CuO (P42/mmc), (101) surface, 10.1 Å film
functional: optB86b-vdW
work function Φ: 5.61 eV
observed: CuO (tenorite, C2/c): work function = 5.3 eV

MnSe, (001)-cut slab, roughly 8 Å in thickness, outermost Mn sites occupied by Ni
functional: PBEsol
work function Φ: 4.74 eV

ZrSnSe$_4$ (P2/m), 2D sheet, 2L
functional: r2SCAN
work function Φ: 6.09 eV

Y2Pd2Pb (P4/mbm), (100) surface, 3.9 Å film
functional: vdW-DF-cx
work function Φ: 3.22 eV